Calculated properties

r2SCAN+rVV10 gives the reaction O-Mn(iPr-amd)* + N2H4 → O-Mn(NHNH2)* + HiPr-amd (co-reactant's ligand exchange; following O-H* + Mn(iPr-amd)2 → O-Mn(iPr-amd)* + HiPr-amd; the grafted Mn is bonded to one O and one OH of the surface; iPr-amd = N,N'-diisopropylacetamidinato) on α-cristobalite SiO2(101) with 4.9 single silanols per nm² (1.63 nm² cell) (remark: this method missed its lab check on barriers; a barrierless path may exist; a lower path may exist) an activation energy from the adsorbed state of 0.70 eV, an apparent activation energy (TS relative to the separated reactants) of -0.48 eV, a reverse reaction barrier relative to the adsorbed product state of 0.11 eV and a ΔE‡_overall, largest rise from any state to a subsequent one, desorption step included of 1.96 eV.